Simulation summary

trigonal Pr2H2SeS (space group P-3m1) was studied in r²SCAN, where its hole effective mass m_h* in the (001) plane equals 0.24 m_e and its hole eff. mass (c direction) equals 10 m_e.

monoclinic C10H8N12O2Zn2 (space group C2/c) was studied in r2SCAN+rVV10, where its hole effective mass at 5° from [101] equals 1.7 m_e, its b-axis hole mass m_h,b equals 10 m_e and its hole effective mass at 3° from [10−1] equals 18 m_e.

triclinic C12H8BrCuN2 (space group P-1) was studied in r2SCAN+rVV10, where its hole effective mass along a equals 3.2 m_e and its hole effective mass at 4° from the normal to the ac plane equals 13 m_e.

triclinic Li2MnV(PO4)2(OH)2 (space group P-1) was studied in r2SCAN+U, where its hole effective mass at 10° from [111] equals 13 m_e and its hole effective mass at 7° from [11−1] equals 23 m_e.

C6H15N3O7 (space group C2/c) was studied in r2SCAN+rVV10, where its b-axis hole mass m_h,b equals 11 m_e.

Within r²SCAN, Cu2ZnGeSe2S2 (space group Pmn21) is found to have a hole effective mass along a of 0.30 m_e, a hole eff. mass (c direction) of 1.6 m_e and a b-axis hole mass m_h,b of 1.8 m_e.

Within r²SCAN, rhombohedral Li2Ba2PuO6 (space group R-3m) is found to have a hole effective mass m_h* in the (001) plane of 2.7 m_e.

tetragonal CsTl2VSe4 (space group I-42m) was studied in r2SCAN+rVV10, where its hole effective mass m_h* in the (001) plane equals 0.91 m_e and its hole eff. mass (c direction) equals 1.5 m_e.

Within r2SCAN+U, triclinic K2CoSi3O8 (space group P1) is found to have a hole effective mass at 17° from the normal to the ac plane of 32 m_e and a hole eff. mass (17° from c) of 41 m_e.

orthorhombic PtAt2Br2 (space group Cmmm) was studied in r2SCAN+rVV10, where its hole effective mass along a equals 0.86 m_e, its hole eff. mass (c direction) equals 3.6 m_e and its b-axis hole mass m_h,b equals 4.5 m_e.

Within r2SCAN+rVV10, monoclinic Cs2Pm2ZrS6 (space group C2/m) is found to have a b-axis hole mass m_h,b of 0.63 m_e, a hole effective mass along a of 0.68 m_e and a m_h* (⊥ ab plane) of 24 m_e.

Within r2SCAN+U+rVV10, Fe2PdI8 (space group C2/m) is found to have a hole eff. mass (39° from c) of 1.5 m_e, a b-axis hole mass m_h,b of 5.7 m_e and a hole effective mass at 39° from the a* axis of 17 m_e.